Simulation summary

crystal  space group  system  theory  result  experimental value
Np<sub>3</sub>Se<sub>4</sub>  I-43d  phosphorus on the selenium site (P<sub>Se</sub>), 12.5% P  DFT-PBEsol  lattice constant a 8.487 Å; mean distance from the doped site to its 9 nearest neighbours 2.987 Å; change in volume per atom -2.030 %  -
CrGaAl2  I4/mmm  Co substituting for Cr, 1 in 8  DFT-r2SCAN  lattice constant a 3.793 Å; lattice constant c 8.050 Å; mean distance from the doped site to its 12 nearest neighbours 2.725 Å; change in volume per atom -1.020 %  -
TlBiSSe  R3m  cadmium on the thallium site (Cd<sub>Tl</sub>), 1 in 7  DFT-r2SCAN  lattice constant a 4.285 Å; lattice constant c 21.35 Å; mean distance from the doped site to its 6 nearest neighbours 2.887 Å; change in volume per atom -1.446 %  -
Mg4Cd8Zn4PTe15  R3m  -  DFT-r2SCAN  lattice constant a 8.963 Å; lattice constant c 44.72 Å  -
TiRh3  Pm-3m  Zr substituting for Ti, 12.5% Zr  DFT-r2SCAN  lattice constant a 3.835 Å; mean distance from the doped site to its 12 nearest neighbours 2.757 Å; change in volume per atom 1.133 %  -
HfNAt  Pmmn  -  HSE06+D3  lattice constant a 3.730 Å; lattice constant b 4.079 Å; lattice constant c 9.848 Å; density 8.919 g/cm³; mean distance to the nearest neighbour 2.419 Å; mean spacing of the layers 9.848 Å  -
KCuBi<sub>2</sub>S<sub>4</sub>  P2<sub>1</sub>  -  DFT-r2SCAN  lattice constant a 4.022 Å; lattice constant b 14.32 Å; lattice constant c 7.197 Å  -
W4STe7  Pm  -  r²SCAN+rVV10  lattice constant a 6.037 Å; lattice constant b 3.489 Å; lattice constant c 14.14 Å  -
Os2B3  P63/mmc  -  DFT-r2SCAN  lattice constant a 2.928 Å; lattice constant c 12.88 Å  a = 2.91, c = 12.91 Å (hexagonal)
VCuAl  P4/nmm  tantalum on the vanadium site (Ta<sub>V</sub>), 1 in 8  DFT-r2SCAN  lattice constant a 3.097 Å; lattice constant c 8.443 Å; mean distance from the doped site to its 14 nearest neighbours 2.809 Å; change in volume per atom 2.056 %  -
Au8Ag3In2  Cmmm  -  DFT-r2SCAN  lattice constant a 7.813 Å; lattice constant b 16.95 Å; lattice constant c 3.933 Å  -
ZnInGeN<sub>3</sub>  P2<sub>1</sub>  aluminum on the germanium site (Al<sub>Ge</sub>), 1 in 6  DFT-r2SCAN  lattice constant a 5.707 Å; lattice constant b 5.320 Å; lattice constant c 5.731 Å; mean distance from the doped site to its 4 nearest neighbours 1.884 Å; change in volume per atom -0.257 %  -
FrZnAs  P6<sub>3</sub>/mmc  -  DFT-r2SCAN  lattice constant a 4.261 Å; lattice constant c 12.13 Å  -
2H-copper aluminum oxide  -  manganese on the aluminum site (Mn<sub>Al</sub>), 1 in 8  DFT-r2SCAN  lattice constant a 2.867 Å; lattice constant c 11.31 Å; mean distance from the doped site to its 6 nearest neighbours 1.990 Å; change in volume per atom 1.682 %  -
Hf<sub>2</sub>TaMoSi<sub>2</sub>  Pmn2<sub>1</sub>  -  DFT-r2SCAN  lattice constant a 3.525 Å; lattice constant b 6.944 Å; lattice constant c 8.308 Å; density 11.27 g/cm³; mean distance to the nearest neighbour 2.608 Å; shortest distance between two atoms 2.533 Å  -
Pt<sub>3</sub>In  C2/m  -  DFT-r2SCAN  lattice constant a 5.783 Å; lattice constant b 5.783 Å; lattice constant c 8.297 Å  -